Calculations on amorphous Hf49Ta32Lu19 oxide with DFT (r2SCAN) (remark: a learned potential made the glass) yield a DC dielectric constant of 18.1.

With DFT (r2SCAN), we obtain for amorphous 66.7SiO₂·25.3B₂O₃·8P₂O₅ (remark: a learned potential made the glass) a DC dielectric constant of 3.74.

Calculations on amorphous Si₅B₄₄N₅₁ (density 2.297 g/cm³) with DFT (r2SCAN) (remark: a learned potential made the glass) yield a DC dielectric constant of 6.68.

Calculations on amorphous 52ZnO·30GeO₂·18SiO₂ with DFT (r2SCAN) (remark: a learned potential made the glass) yield a DC dielectric constant of 9.88.

Calculations on amorphous 38.7SiO₂·16.1B₂O₃·32.3CaO·12.9Al₂O₃ with DFT (r2SCAN) (remark: a learned potential made the glass) yield a DC dielectric constant of 6.86.

With DFT (r2SCAN), we obtain for amorphous Ge₂₀Sb₅Te₂₇Se₄₈ (remark: a learned potential made the glass) a DC dielectric constant of 13.0.

Calculations on amorphous 30GeO₂·25SnO₂·25ZnO·20WO₃ with DFT (r2SCAN) (remark: a learned potential made the glass) yield a DC dielectric constant of 11.0.

Calculations on amorphous Al₀.₅Si₀.₂₈Y₀.₁₂B₀.₁O₀.₆₅₆N₀.₆₅₆ with DFT (r2SCAN) (remark: a learned potential made the glass) yield a DC dielectric constant of 9.45.